Simulation summary

* clean Si0.75Ge0.25(001)-2×1, band of the Si-Si stretch of SiH3 bonded to Si (mixed with the motion of the slab's own bonds; one mode per cell) at the reacting site after the step SiH4(g) → SiH3* + H* (at the two atoms of one dimer (bare Si and bare Si)), 2.4 nm² cell: r²SCAN+rVV10 (remark: not checked against measurements; this method's intensities are noisy on Si and Ge, and weak ones by twofold or more; the product may have lower forms) IR intensity per cell with the field normal to the surface 0.3 km/mol
* H-terminated Si(100)-(2×1) (one H per dimer atom), band of the symmetric C-H stretch of CH3 bonded to Al (2 modes per cell) at the reacting site after the step Si-H* + AlMe3 → Si-AlMe2* + CH4, 1.2 nm² cell: r²SCAN+rVV10 (remark: not checked against measurements; this method's intensities are noisy on Si and Ge, and weak ones by twofold or more; the product may have lower forms) IR intensity per cell with the field normal to the surface 5.5 km/mol